Formula; Space group; Method; Remark; Energy of mixing ΔE_mix (reference states: GaAl2BP4 and GaIn2BP4, both in space group Amm2) [meV atom⁻¹]
GaAlInBP4; Pm; r2SCAN+D4; doubtful: it includes the strain energy of another functional's geometry; 13.84